Computed values

formula	space group	system	method	remark	result
MoRhP	Pnma	r2SCAN structure, axes b < a < c	LAK	-	specific Sharvin conductance, (001) plane 0.181 ×10¹⁵ S/m²; specific Sharvin conductance, (100) plane 0.234 ×10¹⁵ S/m²; specific Sharvin conductance, (010) plane 0.345 ×10¹⁵ S/m²; specific Sharvin conductance, (110) plane 0.311 ×10¹⁵ S/m²; specific Sharvin conductance, (101) plane 0.221 ×10¹⁵ S/m²; specific Sharvin conductance, (011) plane 0.315 ×10¹⁵ S/m²
V2P	Pnma	r2SCAN structure, axes b < a < c	HSE06	-	specific Sharvin conductance, (001) plane 0.533 ×10¹⁵ S/m²; specific Sharvin conductance, (100) plane 0.642 ×10¹⁵ S/m²; specific Sharvin conductance, (010) plane 0.564 ×10¹⁵ S/m²; specific Sharvin conductance, (110) plane 0.573 ×10¹⁵ S/m²; specific Sharvin conductance, (101) plane 0.599 ×10¹⁵ S/m²; specific Sharvin conductance, (011) plane 0.563 ×10¹⁵ S/m²
Heusler Pd<sub>2</sub>ScAl	-	relaxed using the r2SCAN functional	LAK	the lattice has imaginary phonons at 295 K in one or more functionals	specific Sharvin conductance, (001) plane 0.687 ×10¹⁵ S/m²; specific Sharvin conductance, (110) plane 0.786 ×10¹⁵ S/m²; specific Sharvin conductance, (111) plane 0.853 ×10¹⁵ S/m²
Cu3Au-type Pt<sub>3</sub>Zn	-	relaxed using the r2SCAN functional	r²SCAN with spin–orbit coupling	-	specific Sharvin conductance, (001) plane 0.994 ×10¹⁵ S/m²; specific Sharvin conductance, (110) plane 1.01 ×10¹⁵ S/m²; specific Sharvin conductance, (111) plane 1.03 ×10¹⁵ S/m²